We ran r2SCAN on a substitutional Cd impurity at the Au site (CdAu) in Zn4AuRh3 (Pmmm, no. 47) (1 in 4) and found that its substitution energy E_sub is 0.50 eV.

We ran r2SCAN-L on InCuPtMg (F-43m, no. 216) and found that its near-Fermi-level density of states (DOS, window half-width ≈ 0.2 eV) is 0.291 states/eV per atom and its average electron speed at the Fermi level is 11.41 10⁵ m/s.

When a substitutional Pb impurity at the Bi site (PbBi) in BiCa2SbO6 (R3, no. 146) (1 in 4) is calculated with vdW-DF, the total spin magnetic moment of the cell is 1 Bohr magnetons and the max. atomic spin moment ms is 0.197 Bohr magnetons.

When Nb4N5 (110) (I4/m, no. 87) (19.3 Å film) is calculated with HSE06 (remark: doubtful: it includes the strain energy of another functional's geometry), the surface formation energy is 2.34 J m⁻².

We ran r2SCAN on Co3MgCa4S8 (Fmm2, no. 42) (remark: doubtful: the reference from which the result counts may be unsound) and found that its excess enthalpy over a mechanical mixture of Pmmn CaMgS2 and Pmmn CaCoS2 is -4.873 meV atom⁻¹.

When Sn2PbTe3 (100) (Immm, no. 71) (9.0 Å film) is calculated with HSE06, the CBM depth below vacuum is 3.73 eV.

When MoTi4C4 (100) (I4/m, no. 87) (13.5 Å film) is calculated with HSE06, the E_vac − EF is 3.74 eV.

When CoRu2Mo (11-20) (P-6m2, no. 187) (5.4 Å film) is calculated with r2SCAN+rVV10, the E_vac − EF is 4.40 eV.

We ran r2SCAN on In substituting for Mg in SrCa2MgAu4 (R-3m) (1 in 4) and found that its a is 5.034 Å, its c-axis length is 26.01 Å, its average bond length at the dopant site (8 nearest neighbors) is 3.133 Å and its change in average atomic volume is 0.232 %.

When ZnMoO4 (C2/c) is calculated with r2SCAN+rVV10, the a is 6.372 Å, the b is 12.32 Å, the c-axis length is 4.742 Å, the density is 5.339 g/cm^3, the avg. NN distance rNN is 1.830 Å and the angle between the a and c axes of the conventional cell is 131.1 deg. Experiment gives ZnMoO4 (P-1) a density of 4.34 g/cm³.

We ran HSE06+D3(BJ) on a substitutional Bi impurity at the Se site (BiSe) (site 3 of 4) in In8Te3Se4S (P3m1, no. 156) (1 in 12) (remark: doubtful) and found that its calculated largest energy gap near the Fermi level is 0.461 eV and its total spin magnetic moment of the cell is 1 Bohr magnetons.

We ran r2SCAN on a substitutional Sn impurity at the Hf site (SnHf) (site 1 of 2) in Hf2CSe (R3m, no. 160) (1 in 14) and found that its near-Fermi-level density of states (DOS, window half-width ≈ 0.4 eV) is 0.206 states/eV per atom.

When NiPt5GeSi2 (Cm, no. 8) is calculated with PBEsol, the near-Fermi-level density of states (DOS, window half-width ≈ 0.4 eV) is 0.295 states/eV per atom.

We ran r2SCAN on a neutral Cl vacancy in a sheet of HgTeCl (36-atom cell, from the pure elements) and found that its ΔEf is 2.59 eV.

When a substitutional Ti impurity at the Hf site (TiHf) (site 1 of 2) in InHf2Te4 (P2/m, no. 10) (1 in 8) is calculated with r2SCAN, the near-Fermi-level density of states (DOS, window half-width ≈ 0.4 eV) is 0.449 states/eV per atom.

We ran HISS on Ga5P2As2Sb (100) (C2, no. 5) (13.4 Å film) (remark: doubtful: it includes the strain energy of another functional's geometry) and found that its surface formation energy is 1.20 J m⁻².

We ran PBEsol on Sr2K2Ge2O7 (P-3, no. 147) and found that its highest zone-center phonon frequency of the computed cell is 839.4 cm⁻¹.

When a substitutional O impurity at the N site (O_N) (next to 4 V and 2 W) in W2V2CN3 (Fmm2, no. 42) (1 in 9) is calculated with HSE06, the near-Fermi-level density of states (DOS, window half-width ≈ 0.4 eV) is 0.293 states/eV per atom.

When a neutral Ga vacancy (VGa) (site 2 of 3) in Al5Ga3P7As (R3m, no. 160) (48-atom cell) is calculated with HSE06 (remark: doubtful: the run may have ended in a false, metastable or unconverged electronic or spin state), the calculated largest energy gap near the Fermi level is 1.159 eV and the calculated energy of the lowest unoccupied state relative to the highest occupied state is 0.000 eV.

When a 2D sheet of TaZr2S6 (C2/m, no. 12) (2 layers) is calculated with r2SCAN+D3(BJ) (remark: doubtful), the E_vac − EF is 5.33 eV.

When Rb2HOBr (010) (P21/m, no. 11) (6.6 Å film) is calculated with LDA, the CBM depth below vacuum is 1.88 eV.

We ran r2SCAN on a neutral Sr vacancy (VSr) in AlCa2Sr (P4/mmm, no. 123) (32-atom cell) and found that its near-Fermi-level density of states (DOS, window half-width ≈ 0.4 eV) is 0.903 states/eV per atom.

When Bi substituting for S in SnS2 (C2/m) (1 in 24) is calculated with LDA (remark: doubtful: it includes the strain energy of another functional's geometry), the substitution energy E_sub is 1.47 eV.

We ran PBEsol on Co9YLa2 (C2/m, no. 12) and found that its a is 8.486 Å, its b is 4.899 Å and its c-axis length is 8.739 Å.